Compound, Symmetry, Method, Log moment slope with log volume, Hydrostatic bulk modulus [GPa]
HfNb3Cr8, "P3m1, trigonal", DFT-r2SCAN, 11.6, 220